How well do first-principles methods describe Yb (Fm-3m)?

Cohesive energy. Calculations give 2.02 eV/atom with r2SCAN meta-GGA. Measurements give 36.4 kcal/mol, or 1.58 eV per atom.

C11. Calculations give 61.71 GPa with PET-OMat-S (machine-learned potential), 17.75 GPa with r2SCAN meta-GGA and 21.69 GPa with DFT (PBEsol). Measurements give 18.6 GPa (single crystal).

Debye temperature. Calculations give 119 K with r2SCAN meta-GGA. In the lab it is 118 K.